Simulation summary

GaP (space group F-43m) doped with Zn to 1.5×10²¹ cm⁻³ (6.25% substitution of Ga), periodically repeated neutral dopants, lattice constants fixed at the undoped r2SCAN values, no SOC by TASK on r²SCAN geometries (remark: the same calculation in HSE06 missed its lab check) => m_opt (pristine host, rigid-band model, equal hole density) 0.461 m_0, unscreened plasma frequency ħω_p (rigid-band model of the undoped host, same hole density) 2.15 eV
substitutionally C-doped InAlP₂ (P-4m2, 1.56% of P sites, 3.4×10²⁰ cm⁻³), ordered alloy supercell, periodic charge-neutral doping, pristine r2SCAN lattice constants, SOC not included by TASK on r²SCAN geometries (remark: the same calculation in HSE06 missed its lab check) => m_opt (pristine host, rigid-band model, equal hole density) 0.580 m_0, unscreened plasma frequency ħω_p (rigid-band model of the undoped host, same hole density) 0.899 eV
cubic BN (F-43m) with Be/(Be+B) = 3.12% (2.7×10²¹ cm⁻³), periodically repeated neutral dopants, lattice constants fixed at the undoped r2SCAN values, no SOC by LAK on r²SCAN geometries (remark: the same calculation in HSE06 missed its lab check) => m_opt (pristine host, rigid-band model, equal hole density) 0.718 m_0, unscreened plasma frequency ħω_p (rigid-band model of the undoped host, same hole density) 2.26 eV
F-43m AlSb containing 2.7×10²⁰ cm⁻³ of Zn_Al defects (1.56% of Al sites), periodically repeated neutral impurity, at the pure host's r2SCAN+rVV10 lattice constants, SOC not included by r²SCAN (remark: the same calculation in HSE06 missed its lab check) => m_opt (pristine host, rigid-band model, equal hole density) 0.400 m_0, unscreened plasma frequency ħω_p (rigid-band model of the undoped host, same hole density) 0.960 eV
substitutionally Ta-doped HfS₂ (P-3m1, 11.1% of Hf sites, 1.7×10²¹ cm⁻³), layered bulk, neutral dopants in a periodic supercell, undoped r2SCAN+rVV10 lattice parameters, without SOC by r²SCAN on r²SCAN+rVV10 geometries (remark: the same calculation in HSE06 missed its lab check) => optical effective mass for the same electron doping modeled by a rigid Fermi-level shift in the undoped host 0.721 m_0, unscreened intraband plasma energy ħω_p of the dopant-free host with the Fermi level rigidly shifted to the same electron density 1.78 eV
hexagonal MoSe₂ (2H, P63/mmc) with 6.25% Sb occupancy of the Se site (2.0×10²¹ Sb atoms/cm³), layered bulk, neutral dopants in a periodic supercell, undoped r2SCAN+rVV10 lattice parameters, without SOC by r²SCAN on r²SCAN+rVV10 geometries (remark: the same calculation in HSE06 missed its lab check) => m_opt (pristine host, rigid-band model, equal hole density) 1.05 m_0, unscreened plasma frequency ħω_p (rigid-band model of the undoped host, same hole density) 1.63 eV
AlAs (space group F-43m) doped with Sn to 1.4×10²¹ cm⁻³ (6.25% substitution of Al), periodically repeated neutral dopants, lattice constants fixed at the undoped r2SCAN values, no SOC by HSE06 on r²SCAN geometries (remark: this method missed its lab check) => optical effective mass for the same electron doping modeled by a rigid Fermi-level shift in the undoped host 0.427 m_0, unscreened intraband plasma energy ħω_p of the dopant-free host with the Fermi level rigidly shifted to the same electron density 2.10 eV
anatase TiO₂ (I41/amd) with a 6.25% Ta fraction on the Ti sublattice (1.8×10²¹ cm⁻³), periodically repeated neutral dopants, lattice constants fixed at the undoped r2SCAN values, no SOC by r²SCAN (remark: the same calculation in HSE06 missed its lab check) => optical effective mass for the same electron doping modeled by a rigid Fermi-level shift in the undoped host 1.11 m_0, unscreened intraband plasma energy ħω_p of the dopant-free host with the Fermi level rigidly shifted to the same electron density 1.51 eV
InAlP2 (P-4m2) with Mg on 3.12% of the Al sites (3.4×10²⁰ cm⁻³), ordered alloy, periodic array of neutral dopants, at the undoped r2SCAN lattice, no spin-orbit coupling by LAK on r²SCAN geometries (remark: the same calculation in HSE06 missed its lab check) => m_opt (pristine host, rigid-band model, equal hole density) 0.636 m_0, unscreened plasma frequency ħω_p (rigid-band model of the undoped host, same hole density) 0.859 eV
InAlP2 (P-4m2) with Cd on 12.5% of the Al sites (1.4×10²¹ cm⁻³), ordered alloy, periodic array of neutral dopants, at the undoped r2SCAN lattice, no spin-orbit coupling by r²SCAN (remark: the same calculation in HSE06 missed its lab check) => m_opt (pristine host, rigid-band model, equal hole density) 0.694 m_0, unscreened plasma frequency ħω_p (rigid-band model of the undoped host, same hole density) 1.64 eV
F-43m AlAs containing 3.4×10²⁰ cm⁻³ of Se_As defects (1.56% of As sites), periodically repeated neutral dopants, lattice constants fixed at the undoped r2SCAN values, no SOC by LAK on r²SCAN geometries (remark: the same calculation in HSE06 missed its lab check) => optical effective mass for the same electron doping modeled by a rigid Fermi-level shift in the undoped host 0.404 m_0, unscreened intraband plasma energy ħω_p of the dopant-free host with the Fermi level rigidly shifted to the same electron density 1.08 eV
BAs (space group F-43m) doped with Be to 1.1×10²¹ cm⁻³ (3.12% substitution of B), periodically repeated neutral dopants, lattice constants fixed at the undoped r2SCAN values, no SOC by r²SCAN (remark: the same calculation in HSE06 missed its lab check) => m_opt (pristine host, rigid-band model, equal hole density) 0.347 m_0, unscreened plasma frequency ħω_p (rigid-band model of the undoped host, same hole density) 2.13 eV
cerium-doped Ga₂O₃ in the α (R-3c) phase (Ce on 6.25% of Ga sites, 2.6×10²¹ Ce atoms per cm³), periodically repeated neutral dopants, lattice constants fixed at the undoped r2SCAN values, no SOC by r²SCAN (remark: the same calculation in HSE06 missed its lab check; dopant states pin the Fermi level, so the carrier count is an estimate) => optical effective mass for the same electron doping modeled by a rigid Fermi-level shift in the undoped host 0.316 m_0, unscreened intraband plasma energy ħω_p of the dopant-free host with the Fermi level rigidly shifted to the same electron density 1.01 eV
F-43m AlSb containing 2.7×10²⁰ cm⁻³ of Cd_Al defects (1.56% of Al sites), periodically repeated neutral impurity, at the pure host's r2SCAN+rVV10 lattice constants, SOC not included by TASK on r²SCAN geometries (remark: the same calculation in HSE06 missed its lab check) => m_opt (pristine host, rigid-band model, equal hole density) 0.394 m_0, unscreened plasma frequency ħω_p (rigid-band model of the undoped host, same hole density) 0.967 eV
Si (Fd-3m) substitutionally doped with 1.5×10²¹ cm⁻³ Be (3.12 at.%), periodically repeated neutral dopants, lattice constants fixed at the undoped r2SCAN values, no SOC by r²SCAN (remark: the same calculation in HSE06 missed its lab check) => m_opt (pristine host, rigid-band model, equal hole density) 0.433 m_0, unscreened plasma frequency ħω_p (rigid-band model of the undoped host, same hole density) 3.14 eV
GaAlAs₂ (P-4m2) containing 1.4×10²¹ Si atoms/cm³ in place of 12.5% of the Ga atoms, ordered alloy supercell, periodic charge-neutral doping, pristine r2SCAN lattice constants, SOC not included by TASK on r²SCAN geometries (remark: the same calculation in HSE06 missed its lab check; the sampled k-points may miss some valleys) => electron optical mass in the jellium-doped pure host at equal carrier density 0.377 m_0, bare plasma frequency ω_p of the dopant-free host with equally many electrons in jellium 2.24 eV
hexagonal WS₂ (2H, P63/mmc) with 6.25% I occupancy of the S site (2.3×10²¹ I atoms/cm³), layered bulk, neutral dopants in a periodic supercell, undoped r2SCAN+rVV10 lattice parameters, without SOC by r²SCAN on r²SCAN+rVV10 geometries (remark: the same calculation in HSE06 missed its lab check) => optical effective mass for the same electron doping modeled by a rigid Fermi-level shift in the undoped host 0.644 m_0, unscreened intraband plasma energy ħω_p of the dopant-free host with the Fermi level rigidly shifted to the same electron density 2.22 eV
BAs (space group F-43m) doped with S to 2.3×10²¹ cm⁻³ (6.25% substitution of As), periodically repeated neutral dopants, lattice constants fixed at the undoped r2SCAN values, no SOC by LAK on r²SCAN geometries (remark: the same calculation in HSE06 missed its lab check) => optical effective mass for the same electron doping modeled by a rigid Fermi-level shift in the undoped host 0.419 m_0, unscreened intraband plasma energy ħω_p of the dopant-free host with the Fermi level rigidly shifted to the same electron density 2.74 eV
F-43m GaP containing 3.9×10²⁰ cm⁻³ of Sn_Ga defects (1.56% of Ga sites), periodically repeated neutral dopants, lattice constants fixed at the undoped r2SCAN values, no SOC by r²SCAN (remark: the same calculation in HSE06 missed its lab check) => optical effective mass for the same electron doping modeled by a rigid Fermi-level shift in the undoped host 0.396 m_0, unscreened intraband plasma energy ħω_p of the dopant-free host with the Fermi level rigidly shifted to the same electron density 1.16 eV
2H-MoTe2 (P63/mmc) with I on 2.08% of the Te sites (5.4×10²⁰ cm⁻³), bulk layered crystal, periodic array of neutral dopants, at the undoped r2SCAN+rVV10 lattice, no spin-orbit coupling by r²SCAN on r²SCAN+rVV10 geometries (remark: the same calculation in HSE06 missed its lab check; the sampled k-points may miss some valleys) => electron optical mass in the jellium-doped pure host at equal carrier density 0.600 m_0, bare plasma frequency ω_p of the dopant-free host with equally many electrons in jellium 1.11 eV
2H-WSe2 (P63/mmc) with Cl on 6.25% of the Se sites (2.0×10²¹ cm⁻³), bulk layered crystal, periodic array of neutral dopants, at the undoped r2SCAN+rVV10 lattice, no spin-orbit coupling by TASK on r²SCAN+rVV10 geometries (remark: the same calculation in HSE06 missed its lab check) => optical effective mass for the same electron doping modeled by a rigid Fermi-level shift in the undoped host 0.641 m_0, unscreened intraband plasma energy ħω_p of the dopant-free host with the Fermi level rigidly shifted to the same electron density 2.08 eV
BP (space group F-43m) doped with Ge to 1.3×10²¹ cm⁻³ (3.12% substitution of P), periodically repeated neutral dopants, lattice constants fixed at the undoped r2SCAN values, no SOC by TASK on r²SCAN geometries (remark: the same calculation in HSE06 missed its lab check) => m_opt (pristine host, rigid-band model, equal hole density) 0.374 m_0, unscreened plasma frequency ħω_p (rigid-band model of the undoped host, same hole density) 2.22 eV
2H-MoS2 (P63/mmc) with Re on 2% of the Mo sites (3.7×10²⁰ cm⁻³), bulk layered crystal, periodic array of neutral dopants, at the undoped r2SCAN+rVV10 lattice, no spin-orbit coupling by r²SCAN on r²SCAN+rVV10 geometries (remark: the same calculation in HSE06 missed its lab check; the sampled k-points may miss some valleys) => electron optical mass in the jellium-doped pure host at equal carrier density 0.689 m_0, bare plasma frequency ω_p of the dopant-free host with equally many electrons in jellium 0.859 eV